{"compound": "ordered Zr0.25Ti0.75Si", "space_group": "Pm", "method": "PET-OMat-S (machine-learned potential)", "E_f [eV atom⁻¹]": -0.79}
{"compound": "TiNb2MoN4", "space_group": "P3m1", "system": "-0.5% biaxial strain in the (11-20) plane", "method": "r²SCAN", "perpendicular strain ε⊥ along the (11-20) normal [%]": 0.356}
{"compound": "ordered K0.5Na0.5GaTe2", "space_group": "I422", "system": "-1% axial strain in the [110] direction", "method": "MACE-MPA-0 (machine-learned potential)", "remark": "without LO-TO splitting", "highest Γ-point phonon frequency [1/cm]": 208}
{"compound": "IrCu7", "space_group": "P4/mmm", "system": "+1.5% axial strain in the [110] direction", "method": "GGA-PBE", "density of states N(E) averaged over approximately EF ± 0.2 eV [states/eV per atom]": 0.457}
{"compound": "Ag5CuSn2", "space_group": "Pm", "system": "-3% axial strain in the [100] direction", "method": "GGA-PBE", "longest Sn bond length in the first coordination shell [Å]": 3.188, "strain averaged over the two transverse directions [%]": 1.245}
{"compound": "MnZn3", "space_group": "Cmmm", "method": "PET-OMat-S (machine-learned potential)", "remark": "not the ground state", "E_f [eV atom⁻¹]": 0.01}
{"compound": "InAl5N5Sb", "space_group": "P3m1", "method": "r²SCAN", "average volume per atom [Å3/atom]": 14.0}
{"compound": "Sc3Al2InN6", "space_group": "C2/m", "method": "GGA-PBEsol", "shortest N–X distance (X in the first shell) [Å]": 2.019, "longest N bond length in the first coordination shell [Å]": 2.357}